1. trigonal Ga2InN2As (P3m1), -3% isotropic strain within the (11-20) plane: PET-MAD-S 1.6 (machine-learned potential) strain-induced change in total energy 21.26 meV/atom, mean in-plane stress (negative in compression) -7.259 GPa
2. orthorhombic ordered Zr0.5Ti0.5O2 (Cmmm), -1.6% isotropic strain within the (100) plane: SevenNet-0+D3(BJ) (machine-learned potential) strain-induced change in total energy 9.103 meV/atom, mean in-plane stress (negative in compression) -7.952 GPa
3. orthorhombic Ni8PtFe3 (Pmmm), under biaxial strain of +3% in the (001) plane, other dimensions fixed: EAM (force field) strain-induced change in total energy 20.55 meV/atom, mean in-plane stress (negative in compression) 8.881 GPa
4. Ba2TiSnO6 (P4/mmm), -2.4% biaxial strain in the (100) plane: PET-MAD-S 1.6 (machine-learned potential) strain-induced change in total energy 17.61 meV/atom, mean in-plane stress (negative in compression) -9.099 GPa
5. tetragonal Nb2CN (P4/nmm), under uniaxial strain of -2.4% in the [001] direction, other dimensions fixed: r2SCAN (remark: doubtful) strain-induced change in total energy 14.58 meV/atom
6. SiGe (R-3m), +1.5% biaxial strain in the (0001) plane: MACE-MPA-0 (machine-learned potential) strain-induced change in total energy 5.312 meV/atom, mean in-plane stress (negative in compression) 2.545 GPa
7. cubic Ti5SiN8 (F-43m), -1% isotropic strain within the (001) plane: GFN1-xTB (tight binding) strain-induced change in total energy 1.621 meV/atom, mean in-plane stress (negative in compression) -2.879 GPa
8. IrWO5 (Amm2), -0.8% biaxial strain in the (001) plane: MACE-MPA-0 (machine-learned potential) strain-induced change in total energy 2.559 meV/atom, mean in-plane stress (negative in compression) -3.811 GPa
9. zinc-blende gallium(III) nitride, +2.4% isotropic strain within the (001) plane: PBEsol strain-induced change in total energy 9.848 meV/atom, mean in-plane stress (negative in compression) 5.714 GPa
10. Ag2Cu2Al (R3m), +1.2% uniaxial strain along [0001]: PET-MAD-S 1.6 (machine-learned potential) strain-induced change in total energy 0.864 meV/atom, applied uniaxial stress (σ > 0 for tension) 1.633 GPa
11. delta′-niobium mononitride, under biaxial strain of -3% in the (11-20) plane, other dimensions fixed: r2SCAN (remark: doubtful: it includes the strain energy of another functional's geometry) strain-induced change in total energy 83.23 meV/atom
12. L12 Ni3Fe (Pm-3m), +3% biaxial strain in the (001) plane, other dimensions held: EAM (force field) strain-induced change in total energy 29.95 meV/atom, mean in-plane stress (negative in compression) 13.19 GPa
13. beta-germanium(IV) nitride (P63/m), -1% isotropic strain within the (0001) plane: PET-OMAD-S (machine-learned potential) strain-induced change in total energy 3.125 meV/atom, mean in-plane stress (negative in compression) -4.084 GPa
14. monoclinic ordered Ge2.5Si0.5N4 (Pm), +2% isotropic strain within the (100) plane: PET-OMAD-S (machine-learned potential) strain-induced change in total energy 10.16 meV/atom, mean in-plane stress (negative in compression) 6.628 GPa
15. trigonal Si6GeC5 (P31m), +1% isotropic strain within the (0001) plane: PET-OMat-S (machine-learned potential) strain-induced change in total energy 3.375 meV/atom, mean in-plane stress (negative in compression) 4.429 GPa
16. TiNb3Ru4 (P4/mmm), -2.4% biaxial strain in the (001) plane: SevenNet-0 (machine-learned potential) strain-induced change in total energy 4.675 meV/atom, mean in-plane stress (negative in compression) -1.735 GPa
17. tetragonal ordered GaSb0.5As0.5 (P-4m2), +1.5% isotropic strain within the (100) plane: LDA strain-induced change in total energy 4.134 meV/atom, mean in-plane stress (negative in compression) 1.879 GPa
18. high-temperature tetragonal niobium oxide phosphate, under biaxial strain of -3% in the (001) plane, other dimensions fixed: PBE strain-induced change in total energy 26.43 meV/atom, mean in-plane stress (negative in compression) -11.21 GPa
19. rhombohedral ordered Hf0.2Zr0.8N (R-3m), +1.5% axial strain in the [0001] direction: PBE (remark: doubtful) strain-induced change in total energy 2.458 meV/atom
20. Co4GeSi3 (R3), -3.6% biaxial strain in the (10-10) plane: GFN1-xTB (tight binding) strain-induced change in total energy 29.33 meV/atom, mean in-plane stress (negative in compression) -11.90 GPa
21. wurtzite InAs (P63mc), +1% biaxial strain in the (0001) plane: PBE strain-induced change in total energy 1.885 meV/atom, mean in-plane stress (negative in compression) 1.024 GPa
22. BaSrTi2O6 (P4mm), +0.8% uniaxial strain along [110]: PET-MAD-S 1.6+D3(BJ) (machine-learned potential) strain-induced change in total energy 0.690 meV/atom, applied uniaxial stress (σ > 0 for tension) 2.230 GPa
23. monoclinic Sn2Ag2Ni3Pd (Pm), +0.75% isotropic strain within the (010) plane: SevenNet-0 (machine-learned potential) strain-induced change in total energy 0.580 meV/atom, mean in-plane stress (negative in compression) 0.779 GPa
24. monoclinic ordered Cd0.6Hg0.4S0.4Te0.6 (Cm), -1.5% isotropic strain within the (001) plane: PBE+D3(BJ) strain-induced change in total energy 1.495 meV/atom, mean in-plane stress (negative in compression) -0.642 GPa